[optB88-vdW on rev-vdW-DF2 geometries] clean tantalum (110) surface, ordered monolayer of the sulfonic acid C12H26O3S (R-SO3H → RSO3* + ½ H2, R = dodecyl) (remark: this kind of calculation missed its lab check): energetically most favorable coverage on a per-molecule basis (out of 3.72, 4.35 and 5.21) = 3.72 molecules/nm²
[rev-vdW-DF2] unpassivated (110) face of rutile-structured GeO2, ordered monolayer of the sulfonic acid C18H38O3S (R-SO3H → RSO3* + H*, R = octadecyl, H* on a surface anion) (remark: this kind of calculation missed its lab check; sensitive to the slab's thickness; at one density or more, not every molecule is bonded to the surface; at one density or more, protons moved, so the layer isn't quite the equation's product): energetically most favorable coverage on a per-molecule basis (out of 2.8, 3.74 and 4.2) = 2.80 molecules/nm²
[BEEF-vdW on rev-vdW-DF2 geometries] clean platinum (111) surface, ordered monolayer of the thiol C10H5F17S (R-SH → RS* + ½ H2, R = 1H,1H,2H,2H-perfluorodecyl) (remark: this kind of calculation missed its lab check): energetically most favorable coverage on a per-molecule basis (out of 2.5, 3 and 3.75) = 2.50 molecules/nm²
[r²SCAN+rVV10 on rev-vdW-DF2 geometries] clean RuAl(110) surface, ordered monolayer of the carboxylic acid C7H6O2 (R-COOH → RCOO* + ½ H2, R = phenyl) (remark: this kind of calculation missed its lab check; r2SCAN+rVV10's magnetism here may be an artefact; at one density or more, a carboxylate has bent over, and binds through its carbon too; at one density or more, a ring has leant over, and binds through its carbons): energetically most favourable coverage on a per-molecule basis, of 3.19 and 3.99 = 3.19 molecules/nm²